evGW0@r²SCAN predicts that PbCdBr2I2 [C2/m] (applied [010]–[001] shear of +3.38%) has a calculated E_g of 4.16 eV.